DFT results

* VGeAs (space group I4mm, No. 107): PBEsol formation energy per atom -0.27 eV/atom
* MgP2 (space group Pna21, No. 33): PET-OMAD-S (machine-learned potential) formation energy per atom -0.35 eV/atom